DFT results

ordered WGe0.5Si1.5 [P4/mmm] by r²SCAN → density of states N(E) averaged over approximately EF ± 0.4 eV 0.132 states/eV per atom
CsRbCaF4 [I4mm] by HLE17 → effective mass of electrons 0.57 m_0
ZrAuAl [P-6m2] by WC (remark: doubtful: the cell's symmetry or starting geometry may have kept it from a lower structure) → density of states N(E) averaged over approximately EF ± 0.4 eV 0.621 states/eV per atom
GaIn4As3P2 [R3m], at a pressure of 2 GPa by r²SCAN → atomic volume 25.5 A^3/atom
Cs2KIrO6 [Fm-3m] by PBEsol0 → calculated minimum direct band gap 2.221 eV
La2In2Si3Ge [P3m1] by MACE-MPA-0 (machine-learned potential) → bulk modulus B 65 GPa
CaCuSn [P4/nmm] by HISS+SOC → atomic volume 23.6 A^3/atom
MgIn2SnN4 [I-42m] by WC (remark: doubtful: it includes the strain energy of another functional's geometry) → ΔEf -0.20 eV/atom